Relaxed structures from a DFT study of these cases, among others:
- the reaction O(surface) + 2 HBr(g) → 2 Br(surface) + H2O(g) on initially bare α-Al2O3(1-102), after replacing 0.8 O per nm² by 2 Br each
- the reaction O(surface) + Br2(g) → 2 Br(surface) + 1/2 O2(g) on initially bare α-Al2O3(1-102), after replacing 0.8 O per nm² by 2 Br each
- the reaction O(surface) + 2 HBr(g) → 2 Br(surface) + H2O(g) on initially bare α-Al2O3(1-102), after replacing 1.6 O per nm² by 2 Br each
- the reaction O(surface) + Br2(g) → 2 Br(surface) + 1/2 O2(g) on initially bare α-Al2O3(1-102), after replacing 1.6 O per nm² by 2 Br each
- the removal of one surface atom as AlBr3(g) on initially bare α-Al2O3(1-102), after replacing 1.6 O per nm² by 2 Br each
- the reaction O(surface) + 2 HBr(g) → 2 Br(surface) + H2O(g) on initially bare α-Al2O3(1-102), after replacing 4.1 O per nm² by 2 Br each
- the reaction O(surface) + Br2(g) → 2 Br(surface) + 1/2 O2(g) on initially bare α-Al2O3(1-102), after replacing 4.1 O per nm² by 2 Br each
- the removal of one surface atom as AlBr3(g) on initially bare α-Al2O3(1-102), after replacing 4.1 O per nm² by 2 Br each

They can include metastable forms and reference structures, such as a clean host or a free molecule. Learned potentials proposed many of the starting structures, and made any amorphous part.

The surface at one coverage (Al60Br2O89), relaxed in r2SCAN+rVV10 with the first 50 atoms held:
151
Lattice="10.7983 0 0 0.6738 11.2722 0 0 0 28" pbc="T T F"
O 1.942 0.214 2
O 6.597 0.615 2
O 8.556 2.468 2
O 2.412 2.869 2
O 4.371 4.723 2
O 9.026 5.123 2
O 10.985 6.977 2
O 4.841 7.378 2
O 6.8 9.231 2
O 0.657 9.632 2
Al 8.32 0.701 2.405
Al 1.066 1.7 2.405
Al 4.136 2.955 2.405
Al 7.68 3.955 2.405
Al 10.75 5.21 2.405
Al 3.495 6.209 2.405
Al 6.565 7.464 2.405
Al 10.109 8.464 2.405
Al 2.38 9.719 2.405
Al 5.924 10.718 2.405
O 10.227 0.906 2.92
O 4.373 1.151 2.92
O 6.042 3.16 2.92
O 10.987 3.405 2.92
O 1.858 5.415 2.92
O 6.802 5.66 2.92
O 8.472 7.669 2.92
O 2.617 7.914 2.92
O 4.287 9.924 2.92
O 9.231 10.169 2.92
Al 2.884 0.315 3.686
Al 6.163 1.457 3.686
Al 9.498 2.569 3.686
Al 1.979 3.712 3.686
Al 5.314 4.824 3.686
Al 8.592 5.966 3.686
Al 1.129 7.078 3.686
Al 4.408 8.221 3.686
Al 7.743 9.333 3.686
Al 11.021 10.475 3.686
O 7.975 1.323 4.135
O 1.775 1.754 4.135
O 3.791 3.577 4.135
O 8.389 4.008 4.135
O 10.404 5.831 4.135
O 4.204 6.263 4.135
O 6.22 8.086 4.135
O 10.818 8.517 4.135
O 2.035 10.34 4.135
O 6.633 10.772 4.135
O 5.494 1.724 5.417
O 10.092 2.158 5.408
O 1.298 3.979 5.414
O 5.911 4.403 5.414
O 7.915 6.229 5.416
O 1.726 6.664 5.407
O 3.733 8.489 5.41
O 8.333 8.916 5.412
O 10.341 10.739 5.404
O 4.157 11.174 5.411
Al 8.595 0.925 5.791
Al 1.105 2.049 5.803
Al 4.409 3.176 5.806
Al 7.716 4.304 5.807
Al 11.023 5.441 5.805
Al 3.538 6.561 5.806
Al 6.83 7.689 5.805
Al 10.14 8.814 5.799
Al 2.664 9.95 5.804
Al 5.962 11.078 5.806
O 7.104 0.106 6.518
O 1.23 0.342 6.48
O 2.908 2.349 6.497
O 7.858 2.601 6.523
O 9.525 4.601 6.513
O 3.664 4.852 6.496
O 5.341 6.856 6.498
O 10.271 7.111 6.493
O 1.156 9.116 6.492
O 6.088 9.366 6.494
Al 3.033 0.643 7.209
Al 6.356 1.767 7.228
Al 9.659 2.906 7.194
Al 2.162 4.024 7.187
Al 5.468 5.151 7.196
Al 8.774 6.279 7.193
Al 1.292 7.414 7.179
Al 4.586 8.539 7.198
Al 7.886 9.657 7.191
Al 11.231 10.765 7.175
O 9.479 0.964 7.534
O 4.86 0.547 7.59
O 0.654 2.792 7.596
O 5.276 3.223 7.586
O 7.281 5.038 7.595
O 1.089 5.488 7.567
O 3.094 7.307 7.577
O 7.69 7.729 7.581
O 9.7 9.567 7.578
O 3.513 9.993 7.582
O 2.778 3.628 8.845
O 9.401 5.88 8.85
O 0.617 7.714 8.846
O 7.202 9.961 8.846
O 2.352 0.911 8.853
O 7.013 1.43 8.932
O 4.804 5.444 8.864
O 5.195 8.128 8.864
O 0.997 10.414 8.867
O 8.95 3.13 8.959
Al 8.803 1.181 9.167
Al 5.35 0.081 9.326
Al 1.327 2.324 9.307
Al 4.561 3.488 9.294
Al 7.856 4.627 9.334
Al 0.426 5.793 9.286
Al 3.689 6.904 9.312
Al 6.998 7.99 9.307
Al 10.304 9.146 9.294
Al 2.852 10.343 9.351
O 4.668 1.787 10.032
O 0.563 4.096 10.027
O 8.807 8.317 10.048
O 10.473 1.575 10.107
O 6.392 3.773 10.118
O 2.203 6.069 10.062
O 7.141 6.285 10.077
O 2.942 8.571 10.087
O 4.597 10.526 10.103
O 9.539 10.852 10.074
Al 6.388 1.968 10.65
Al 9.845 3.343 10.579
Al 2.424 4.263 10.578
Al 5.489 5.494 10.606
Al 9.054 6.521 10.572
Al 1.327 7.784 10.592
Al 4.846 8.759 10.621
Al 7.911 9.999 10.569
Al 11.44 11.013 10.613
O 6.358 0.2 10.944
Al 3.095 1.003 11.025
O 2.129 2.513 10.976
O 4.146 4.323 10.976
O 8.842 4.744 10.966
O 10.775 6.608 10.978
O 4.621 6.985 10.997
O 6.586 8.822 10.979
O 11.199 9.249 10.98
O 2.339 11.127 11.013
Br 8.319 2.114 12.228
Br 4.08 0.939 13.134

The surface at one coverage (Al60Br4O88), relaxed in r2SCAN+rVV10 with the first 50 atoms held:
152
Lattice="10.7983 0 0 0.6738 11.2722 0 0 0 28" pbc="T T F"
O 1.942 0.214 2
O 6.597 0.615 2
O 8.556 2.468 2
O 2.412 2.869 2
O 4.371 4.723 2
O 9.026 5.123 2
O 10.985 6.977 2
O 4.841 7.378 2
O 6.8 9.231 2
O 0.657 9.632 2
Al 8.32 0.701 2.405
Al 1.066 1.7 2.405
Al 4.136 2.955 2.405
Al 7.68 3.955 2.405
Al 10.75 5.21 2.405
Al 3.495 6.209 2.405
Al 6.565 7.464 2.405
Al 10.109 8.464 2.405
Al 2.38 9.719 2.405
Al 5.924 10.718 2.405
O 10.227 0.906 2.92
O 4.373 1.151 2.92
O 6.042 3.16 2.92
O 10.987 3.405 2.92
O 1.858 5.415 2.92
O 6.802 5.66 2.92
O 8.472 7.669 2.92
O 2.617 7.914 2.92
O 4.287 9.924 2.92
O 9.231 10.169 2.92
Al 2.884 0.315 3.686
Al 6.163 1.457 3.686
Al 9.498 2.569 3.686
Al 1.979 3.712 3.686
Al 5.314 4.824 3.686
Al 8.592 5.966 3.686
Al 1.129 7.078 3.686
Al 4.408 8.221 3.686
Al 7.743 9.333 3.686
Al 11.021 10.475 3.686
O 7.975 1.323 4.135
O 1.775 1.754 4.135
O 3.791 3.577 4.135
O 8.389 4.008 4.135
O 10.404 5.831 4.135
O 4.204 6.263 4.135
O 6.22 8.086 4.135
O 10.818 8.517 4.135
O 2.035 10.34 4.135
O 6.633 10.772 4.135
O 5.486 1.719 5.411
O 10.088 2.152 5.405
O 1.301 3.986 5.41
O 5.902 4.403 5.404
O 7.919 6.24 5.41
O 1.719 6.658 5.419
O 3.738 8.487 5.41
O 8.335 8.911 5.424
O 10.35 10.743 5.409
O 4.162 11.169 5.417
Al 8.598 0.936 5.798
Al 1.092 2.063 5.798
Al 4.406 3.172 5.802
Al 7.712 4.318 5.795
Al 11.012 5.435 5.807
Al 3.532 6.57 5.801
Al 6.853 7.686 5.806
Al 10.143 8.809 5.802
Al 2.657 9.93 5.803
Al 5.981 11.079 5.806
O 7.106 0.106 6.518
O 1.238 0.345 6.497
O 2.9 2.356 6.503
O 7.842 2.598 6.488
O 9.515 4.601 6.48
O 3.658 4.859 6.495
O 5.35 6.86 6.493
O 10.271 7.108 6.516
O 1.157 9.105 6.516
O 6.108 9.365 6.513
Al 3.05 0.643 7.172
Al 6.371 1.777 7.22
Al 9.614 2.935 7.22
Al 2.159 4.058 7.193
Al 5.466 5.148 7.176
Al 8.796 6.257 7.24
Al 1.273 7.369 7.218
Al 4.623 8.523 7.203
Al 7.882 9.658 7.232
Al 11.223 10.79 7.172
O 7.263 5.047 7.542
O 4.863 0.555 7.591
O 9.492 0.976 7.572
O 0.638 2.817 7.554
O 5.255 3.212 7.57
O 1.059 5.477 7.616
O 3.099 7.305 7.576
O 9.705 9.591 7.563
O 3.523 9.982 7.577
O 7.744 7.729 7.653
O 2.353 0.933 8.836
O 4.769 5.411 8.839
O 7.004 1.408 8.941
O 8.9 3.14 8.894
O 2.742 3.606 8.888
O 9.353 5.733 8.886
O 0.581 7.704 8.88
O 5.265 8.095 8.851
O 7.279 10.034 8.884
O 0.987 10.368 8.902
Al 1.273 2.411 9.191
Al 7.899 4.645 9.244
Al 10.347 9.21 9.204
Al 5.456 0.114 9.295
Al 8.896 1.339 9.251
Al 4.546 3.516 9.277
Al 3.739 6.865 9.272
Al 2.811 10.238 9.274
Al 11.034 5.692 9.421
Al 7.144 7.825 9.441
O 6.359 3.77 10.012
O 2.229 6.064 10.043
O 2.988 8.55 10.021
O 4.66 10.55 10.049
O 10.625 1.546 10.123
O 4.648 1.792 10.066
O 7.116 6.13 10.105
O 8.911 8.469 10.124
O 0.581 4.015 10.167
O 9.608 10.944 10.171
Al 1.468 7.686 10.498
Al 4.914 8.738 10.544
Al 3.065 0.916 10.554
Al 6.447 2.04 10.605
Al 5.51 5.468 10.595
Al 7.935 10.085 10.614
Al 2.411 4.332 10.714
Al 11.453 11.023 10.801
O 2.435 10.995 10.935
O 6.379 0.292 11.038
O 2.097 2.38 11.016
O 4.155 4.295 10.989
O 4.632 6.976 10.968
O 6.629 8.828 10.959
O 10.874 6.621 11.111
O 11.213 9.123 11.072
Al 0.324 2.686 11.548
Al 9.865 7.945 11.554
Br 8.249 2.882 12.077
Br 10.693 0.775 13.086
Br 1.191 4.315 13.111
Br 8.86 8.638 13.44

The surface at one coverage (Al60Br4O88), relaxed in r2SCAN+rVV10 with the first 50 atoms held:
152
Lattice="10.7983 0 0 0.6738 11.2722 0 0 0 28" pbc="T T F"
O 1.942 0.214 2
O 6.597 0.615 2
O 8.556 2.468 2
O 2.412 2.869 2
O 4.371 4.723 2
O 9.026 5.123 2
O 10.985 6.977 2
O 4.841 7.378 2
O 6.8 9.231 2
O 0.657 9.632 2
Al 8.32 0.701 2.405
Al 1.066 1.7 2.405
Al 4.136 2.955 2.405
Al 7.68 3.955 2.405
Al 10.75 5.21 2.405
Al 3.495 6.209 2.405
Al 6.565 7.464 2.405
Al 10.109 8.464 2.405
Al 2.38 9.719 2.405
Al 5.924 10.718 2.405
O 10.227 0.906 2.92
O 4.373 1.151 2.92
O 6.042 3.16 2.92
O 10.987 3.405 2.92
O 1.858 5.415 2.92
O 6.802 5.66 2.92
O 8.472 7.669 2.92
O 2.617 7.914 2.92
O 4.287 9.924 2.92
O 9.231 10.169 2.92
Al 2.884 0.315 3.686
Al 6.163 1.457 3.686
Al 9.498 2.569 3.686
Al 1.979 3.712 3.686
Al 5.314 4.824 3.686
Al 8.592 5.966 3.686
Al 1.129 7.078 3.686
Al 4.408 8.221 3.686
Al 7.743 9.333 3.686
Al 11.021 10.475 3.686
O 7.975 1.323 4.135
O 1.775 1.754 4.135
O 3.791 3.577 4.135
O 8.389 4.008 4.135
O 10.404 5.831 4.135
O 4.204 6.263 4.135
O 6.22 8.086 4.135
O 10.818 8.517 4.135
O 2.035 10.34 4.135
O 6.633 10.772 4.135
O 5.491 1.732 5.41
O 10.088 2.15 5.419
O 1.309 3.978 5.41
O 5.906 4.402 5.424
O 7.921 6.235 5.41
O 1.733 6.66 5.416
O 3.731 8.482 5.411
O 8.332 8.915 5.405
O 10.344 10.75 5.41
O 4.146 11.166 5.403
Al 8.583 0.926 5.807
Al 1.102 2.061 5.801
Al 4.424 3.177 5.806
Al 7.714 4.3 5.802
Al 11.026 5.421 5.803
Al 3.552 6.569 5.806
Al 6.843 7.699 5.798
Al 10.135 8.826 5.798
Al 2.65 9.935 5.802
Al 5.956 11.081 5.795
O 7.086 0.092 6.479
O 1.228 0.35 6.494
O 2.921 2.351 6.493
O 7.842 2.599 6.515
O 9.526 4.596 6.516
O 3.679 4.856 6.512
O 5.351 6.869 6.517
O 10.281 7.108 6.497
O 1.144 9.119 6.503
O 6.087 9.361 6.488
Al 3.037 0.639 7.175
Al 6.367 1.748 7.239
Al 9.643 2.86 7.217
Al 2.194 4.014 7.201
Al 5.453 5.149 7.23
Al 8.794 6.281 7.172
Al 1.294 7.406 7.171
Al 4.615 8.54 7.22
Al 7.858 9.698 7.22
Al 11.202 10.821 7.192
O 4.833 0.538 7.541
O 9.428 0.968 7.615
O 0.669 2.796 7.575
O 7.276 5.082 7.562
O 1.093 5.472 7.576
O 3.107 7.317 7.59
O 7.736 7.739 7.572
O 9.681 9.58 7.554
O 3.5 9.975 7.569
O 5.314 3.22 7.651
O 2.34 0.902 8.838
O 2.836 3.586 8.85
O 0.597 7.696 8.835
O 6.924 1.224 8.885
O 8.951 3.195 8.88
O 4.85 5.524 8.883
O 9.356 5.859 8.902
O 5.248 8.171 8.941
O 7.145 9.903 8.895
O 0.986 10.37 8.886
Al 5.469 0.137 9.242
Al 7.918 4.701 9.204
Al 10.317 9.174 9.19
Al 1.31 2.356 9.271
Al 0.382 5.728 9.274
Al 3.701 6.877 9.294
Al 7.139 8.102 9.251
Al 2.791 10.279 9.277
Al 8.605 1.183 9.419
Al 4.714 3.316 9.439
O 10.598 1.555 10.042
O 0.558 4.041 10.02
O 2.23 6.041 10.047
O 4.603 10.534 10.01
O 4.687 1.621 10.104
O 6.482 3.96 10.123
O 8.869 8.31 10.123
O 2.892 8.555 10.065
O 7.179 6.436 10.171
O 9.625 10.778 10.167
Al 9.837 3.177 10.497
Al 2.485 4.229 10.543
Al 3.081 0.959 10.593
Al 5.505 5.575 10.613
Al 1.311 7.679 10.553
Al 4.69 8.803 10.605
Al 11.454 11.095 10.712
Al 9.024 6.514 10.798
O 10.804 6.487 10.935
O 2.202 2.466 10.967
O 4.2 4.318 10.958
O 4.62 7.053 11.035
O 11.141 9.143 11.015
O 2.399 11.058 10.987
O 8.445 2.113 11.112
O 8.784 4.614 11.07
Al 9.371 9.449 11.548
Al 7.436 3.437 11.554
Br 6.482 9.633 12.083
Br 8.939 7.54 13.086
Br 10.231 11.079 13.111
Br 6.431 4.139 13.437

The surface at one coverage (Al60Br10O85), relaxed in r2SCAN+rVV10 with the first 50 atoms held:
155
Lattice="10.7983 0 0 0.6738 11.2722 0 0 0 28" pbc="T T F"
O 1.942 0.214 2
O 6.597 0.615 2
O 8.556 2.468 2
O 2.412 2.869 2
O 4.371 4.723 2
O 9.026 5.123 2
O 10.985 6.977 2
O 4.841 7.378 2
O 6.8 9.231 2
O 0.657 9.632 2
Al 8.32 0.701 2.405
Al 1.066 1.7 2.405
Al 4.136 2.955 2.405
Al 7.68 3.955 2.405
Al 10.75 5.21 2.405
Al 3.495 6.209 2.405
Al 6.565 7.464 2.405
Al 10.109 8.464 2.405
Al 2.38 9.719 2.405
Al 5.924 10.718 2.405
O 10.227 0.906 2.92
O 4.373 1.151 2.92
O 6.042 3.16 2.92
O 10.987 3.405 2.92
O 1.858 5.415 2.92
O 6.802 5.66 2.92
O 8.472 7.669 2.92
O 2.617 7.914 2.92
O 4.287 9.924 2.92
O 9.231 10.169 2.92
Al 2.884 0.315 3.686
Al 6.163 1.457 3.686
Al 9.498 2.569 3.686
Al 1.979 3.712 3.686
Al 5.314 4.824 3.686
Al 8.592 5.966 3.686
Al 1.129 7.078 3.686
Al 4.408 8.221 3.686
Al 7.743 9.333 3.686
Al 11.021 10.475 3.686
O 7.975 1.323 4.135
O 1.775 1.754 4.135
O 3.791 3.577 4.135
O 8.389 4.008 4.135
O 10.404 5.831 4.135
O 4.204 6.263 4.135
O 6.22 8.086 4.135
O 10.818 8.517 4.135
O 2.035 10.34 4.135
O 6.633 10.772 4.135
O 5.504 1.741 5.416
O 10.082 2.145 5.413
O 1.305 3.968 5.421
O 5.9 4.4 5.424
O 7.92 6.228 5.399
O 1.716 6.644 5.404
O 3.731 8.492 5.396
O 8.341 8.924 5.398
O 10.351 10.744 5.415
O 4.16 11.187 5.409
Al 8.634 0.943 5.807
Al 1.076 2.05 5.798
Al 4.402 3.173 5.812
Al 7.726 4.318 5.802
Al 11.035 5.432 5.8
Al 3.504 6.555 5.796
Al 6.847 7.681 5.79
Al 10.152 8.824 5.799
Al 2.64 9.94 5.793
Al 5.972 11.097 5.793
O 7.119 0.126 6.51
O 1.221 0.335 6.489
O 2.906 2.351 6.544
O 9.529 4.59 6.503
O 3.646 4.842 6.539
O 5.327 6.858 6.494
O 10.277 7.103 6.48
O 1.153 9.097 6.491
O 6.103 9.379 6.483
O 7.876 2.627 6.564
Al 4.605 8.546 7.139
Al 3.034 0.627 7.196
Al 6.401 1.789 7.226
Al 2.144 4.009 7.242
Al 5.455 5.144 7.203
Al 8.815 6.275 7.192
Al 7.92 9.681 7.165
Al 11.223 10.75 7.242
Al 9.621 2.93 7.325
Al 1.226 7.426 7.263
O 3.062 7.328 7.544
O 7.711 7.729 7.521
O 3.532 9.978 7.535
O 4.874 0.571 7.553
O 9.501 0.986 7.631
O 0.654 2.811 7.588
O 5.279 3.218 7.626
O 7.257 5.078 7.554
O 1.088 5.477 7.607
O 9.7 9.567 7.563
O 9.36 5.801 8.844
O 5.189 8.111 8.829
O 7.208 9.928 8.844
O 2.298 0.797 8.853
O 7.087 1.343 8.927
O 4.771 5.423 8.884
O 0.457 7.651 8.916
O 0.995 10.249 8.895
O 2.707 3.499 9.013
O 8.99 3.301 9.095
Al 5.532 0.123 9.172
Al 1.316 2.201 9.189
Al 7.876 4.809 9.246
Al 3.737 6.898 9.152
Al 7.025 8.022 9.163
Al 2.753 10.285 9.185
Al 4.55 3.486 9.341
Al 11.109 5.868 9.276
Al 10.319 9.16 9.324
Al 9.002 1.022 9.411
O 10.648 1.647 10.03
O 2.18 6.149 10.02
O 4.723 10.594 10.022
O 4.874 1.811 10.065
O 6.519 3.888 10.133
O 7.038 6.336 10.067
O 8.767 8.323 10.091
O 3.031 8.719 10.085
O 9.508 10.686 10.118
O 0.622 4.148 10.227
Al 6.65 2.109 10.566
Al 4.827 8.838 10.612
Al 9.962 3.145 10.689
Al 2.392 4.458 10.729
Al 7.986 9.957 10.72
Al 5.483 5.477 10.794
O 6.58 8.65 10.913
O 6.247 0.169 11.04
O 4.14 4.275 10.957
O 4.355 7.021 10.986
O 8.378 2.01 11.22
Al 2.508 7.403 11.342
Al 4.395 0.511 11.38
Al 7.862 7.349 11.475
Br 9.641 5.805 11.841
Br 2.451 1.777 11.997
Br 0.959 8.813 12.283
Al 8.339 1.802 13.019
Br 2.22 5.538 12.989
Br 6.394 6.001 13.022
Br 4.603 9.983 12.964
Br 6.042 2.472 13.136
Br 8.458 9.07 13.072
Br 10.359 2.974 13.211
Br 8.553 0.491 14.832

The surface at one coverage (Al60Br10O85), relaxed in r2SCAN+rVV10 with the first 50 atoms held:
155
Lattice="10.7983 0 0 0.6738 11.2722 0 0 0 28" pbc="T T F"
O 1.942 0.214 2
O 6.597 0.615 2
O 8.556 2.468 2
O 2.412 2.869 2
O 4.371 4.723 2
O 9.026 5.123 2
O 10.985 6.977 2
O 4.841 7.378 2
O 6.8 9.231 2
O 0.657 9.632 2
Al 8.32 0.701 2.405
Al 1.066 1.7 2.405
Al 4.136 2.955 2.405
Al 7.68 3.955 2.405
Al 10.75 5.21 2.405
Al 3.495 6.209 2.405
Al 6.565 7.464 2.405
Al 10.109 8.464 2.405
Al 2.38 9.719 2.405
Al 5.924 10.718 2.405
O 10.227 0.906 2.92
O 4.373 1.151 2.92
O 6.042 3.16 2.92
O 10.987 3.405 2.92
O 1.858 5.415 2.92
O 6.802 5.66 2.92
O 8.472 7.669 2.92
O 2.617 7.914 2.92
O 4.287 9.924 2.92
O 9.231 10.169 2.92
Al 2.884 0.315 3.686
Al 6.163 1.457 3.686
Al 9.498 2.569 3.686
Al 1.979 3.712 3.686
Al 5.314 4.824 3.686
Al 8.592 5.966 3.686
Al 1.129 7.078 3.686
Al 4.408 8.221 3.686
Al 7.743 9.333 3.686
Al 11.021 10.475 3.686
O 7.975 1.323 4.135
O 1.775 1.754 4.135
O 3.791 3.577 4.135
O 8.389 4.008 4.135
O 10.404 5.831 4.135
O 4.204 6.263 4.135
O 6.22 8.086 4.135
O 10.818 8.517 4.135
O 2.035 10.34 4.135
O 6.633 10.772 4.135
O 5.489 1.727 5.408
O 10.087 2.159 5.385
O 1.305 3.994 5.414
O 5.898 4.416 5.418
O 7.921 6.239 5.408
O 1.718 6.651 5.428
O 3.733 8.467 5.42
O 8.344 8.928 5.413
O 10.351 10.726 5.408
O 4.16 11.169 5.401
Al 8.609 0.926 5.794
Al 1.082 2.049 5.791
Al 4.411 3.177 5.795
Al 7.71 4.328 5.794
Al 11.024 5.441 5.799
Al 3.526 6.547 5.807
Al 6.855 7.691 5.805
Al 10.154 8.825 5.808
Al 2.66 9.935 5.801
Al 5.966 11.083 5.803
O 7.096 0.116 6.516
O 1.231 0.331 6.477
O 2.905 2.347 6.47
O 7.832 2.616 6.478
O 9.524 4.615 6.479
O 5.342 6.843 6.539
O 10.292 7.114 6.536
O 1.168 9.096 6.53
O 6.098 9.361 6.509
O 3.659 4.851 6.55
Al 3.032 0.661 7.169
Al 6.385 1.781 7.227
Al 9.623 2.923 7.191
Al 2.131 4.002 7.211
Al 5.468 5.13 7.242
Al 8.815 6.266 7.239
Al 4.611 8.511 7.203
Al 7.904 9.698 7.211
Al 11.229 10.784 7.227
Al 1.269 7.397 7.251
O 9.448 0.967 7.506
O 0.628 2.799 7.534
O 3.576 9.983 7.542
O 4.851 0.586 7.57
O 5.273 3.232 7.576
O 7.274 5.081 7.589
O 3.083 7.286 7.606
O 7.728 7.747 7.554
O 9.72 9.564 7.602
O 1.111 5.486 7.651
O 2.348 0.855 8.838
O 8.908 3.154 8.844
O 2.647 3.477 8.854
O 9.45 5.752 8.882
O 5.191 8.038 8.901
O 7.16 9.996 8.875
O 1.085 10.332 8.89
O 7.006 1.398 8.966
O 4.734 5.297 9.044
O 0.58 7.639 9.008
Al 8.893 1.371 9.226
Al 1.268 2.239 9.187
Al 4.348 3.422 9.161
Al 8.029 4.665 9.242
Al 7.028 8.048 9.199
Al 2.961 10.36 9.215
Al 5.367 0.207 9.281
Al 0.388 5.798 9.348
Al 3.686 6.854 9.28
Al 10.29 9.092 9.317
O 10.611 1.381 9.822
O 4.804 1.951 10.024
O 7.234 6.368 10.043
O 8.764 8.439 10.027
O 3.034 8.705 10.001
O 9.489 10.952 10.045
O 4.681 10.545 10.136
O 6.609 3.929 10.217
O 2.198 6.307 10.312
Al 6.488 2.134 10.607
Al 11.273 11.056 10.566
Al 5.815 5.489 10.732
Al 4.813 8.718 10.736
Al 7.987 10.082 10.661
Br 0.502 3.896 10.845
Al 1.518 8.039 10.769
O 6.127 0.148 11.047
O 4.57 6.856 11.046
O 6.625 8.643 10.95
O 11.154 9.32 10.958
Al 8.062 7.479 11.491
Al 5.19 11.049 11.905
Br 1.56 0.364 12.048
Br 3.88 4.045 11.98
Al 3.13 6.279 12.002
Br 10.227 6.572 12.044
Br 8.281 2.146 12.079
O 2.294 7.809 12.376
O 4.548 9.437 12.413
Br 6.961 5.868 12.952
Br 8.537 9.488 13.002
Al 3.301 8.766 13.492
Br 4.66 1.138 13.699
Br 3.917 6.592 14.396
Br 2.522 9.928 15.235

The surface at one coverage (Al60Br16O82), relaxed in r2SCAN+rVV10 with the first 50 atoms held:
158
Lattice="10.7983 0 0 0.6738 11.2722 0 0 0 28" pbc="T T F"
O 1.942 0.214 2
O 6.597 0.615 2
O 8.556 2.468 2
O 2.412 2.869 2
O 4.371 4.723 2
O 9.026 5.123 2
O 10.985 6.977 2
O 4.841 7.378 2
O 6.8 9.231 2
O 0.657 9.632 2
Al 8.32 0.701 2.405
Al 1.066 1.7 2.405
Al 4.136 2.955 2.405
Al 7.68 3.955 2.405
Al 10.75 5.21 2.405
Al 3.495 6.209 2.405
Al 6.565 7.464 2.405
Al 10.109 8.464 2.405
Al 2.38 9.719 2.405
Al 5.924 10.718 2.405
O 10.227 0.906 2.92
O 4.373 1.151 2.92
O 6.042 3.16 2.92
O 10.987 3.405 2.92
O 1.858 5.415 2.92
O 6.802 5.66 2.92
O 8.472 7.669 2.92
O 2.617 7.914 2.92
O 4.287 9.924 2.92
O 9.231 10.169 2.92
Al 2.884 0.315 3.686
Al 6.163 1.457 3.686
Al 9.498 2.569 3.686
Al 1.979 3.712 3.686
Al 5.314 4.824 3.686
Al 8.592 5.966 3.686
Al 1.129 7.078 3.686
Al 4.408 8.221 3.686
Al 7.743 9.333 3.686
Al 11.021 10.475 3.686
O 7.975 1.323 4.135
O 1.775 1.754 4.135
O 3.791 3.577 4.135
O 8.389 4.008 4.135
O 10.404 5.831 4.135
O 4.204 6.263 4.135
O 6.22 8.086 4.135
O 10.818 8.517 4.135
O 2.035 10.34 4.135
O 6.633 10.772 4.135
O 5.502 1.724 5.423
O 10.076 2.137 5.405
O 1.313 3.998 5.364
O 5.921 4.396 5.417
O 7.907 6.223 5.41
O 1.732 6.675 5.404
O 3.727 8.495 5.421
O 8.34 8.907 5.415
O 10.342 10.748 5.429
O 4.16 11.162 5.421
Al 8.59 0.958 5.809
Al 1.106 2.081 5.814
Al 4.396 3.189 5.812
Al 7.73 4.287 5.822
Al 11.027 5.413 5.787
Al 3.546 6.537 5.8
Al 6.82 7.676 5.796
Al 10.152 8.803 5.799
Al 2.656 9.962 5.801
Al 5.972 11.06 5.806
O 7.111 0.069 6.504
O 1.242 0.345 6.509
O 2.94 2.331 6.497
O 9.519 4.597 6.5
O 3.651 4.842 6.485
O 5.332 6.852 6.489
O 10.261 7.1 6.5
O 1.157 9.115 6.502
O 6.078 9.349 6.511
O 7.868 2.607 6.59
Al 1.328 7.398 7.137
Al 3.064 0.666 7.216
Al 6.324 1.785 7.202
Al 5.481 5.137 7.181
Al 8.738 6.246 7.184
Al 4.564 8.534 7.21
Al 7.916 9.618 7.188
Al 11.2 10.836 7.166
Al 9.767 2.94 7.254
Al 2.145 3.98 7.253
O 0.708 2.836 7.471
O 1.073 5.486 7.545
O 4.875 0.503 7.593
O 9.452 0.989 7.62
O 5.268 3.213 7.595
O 7.27 5.072 7.626
O 3.098 7.3 7.585
O 7.678 7.709 7.564
O 9.716 9.544 7.596
O 3.494 9.995 7.617
O 4.877 5.439 8.835
O 0.683 7.628 8.839
O 2.456 0.875 8.937
O 6.932 1.29 8.853
O 2.828 3.757 8.862
O 9.279 5.853 8.859
O 5.093 8.113 8.916
O 7.283 9.771 8.895
O 0.92 10.433 8.867
Al 10.989 5.955 9.041
O 9.335 3.127 9.108
Al 10.608 9.096 9.12
Al 8.623 1.484 9.15
Al 3.881 6.811 9.2
Al 6.829 8.059 9.168
Al 2.65 10.478 9.177
Al 6.417 11.266 9.158
Al 4.687 3.728 9.328
Al 7.75 5.007 9.509
Al 2.341 2.384 9.825
O 6.422 3.796 10.04
O 7.228 6.689 10.23
O 0.478 5.06 10.497
O 2.894 6.344 10.49
O 4.917 0.025 10.601
O 3.97 2.6 10.576
Al 10.197 3.591 10.75
O 0.942 2.443 10.912
Br 9.522 8.867 11.076
Br 2.919 9.367 11.089
O 8.503 4.438 11.199
Br 8.926 0.975 11.356
Al 1.823 5.603 11.526
Al 4.613 1.339 11.612
Al 6.878 3.515 11.734
Al 7.232 6.894 11.999
O 5.911 2.159 12.42
Br 6.389 8.93 12.458
O 10.439 3.714 12.565
Br 5.466 5.451 12.563
Al 0.9 2.448 12.753
Br 0.922 7.24 13.043
Br 2.953 0.801 13.149
Al 9.005 4.541 13.103
Br 2.587 4.165 13.23
O 8.467 6.312 13.197
O 7.701 3.434 13.377
Al 6.585 2.253 14.102
Br 10.764 1.299 14.493
Br 7.257 0.194 14.761
Al 8.504 6.766 14.939
Al 1.525 7.646 15.372
Br 2.882 9.408 15.432
Br 9.566 4.78 15.566
Br 5.25 3.235 15.653
Br 10.036 8.476 15.72
Br 6.571 7.273 15.918
Br 2.109 5.865 16.577
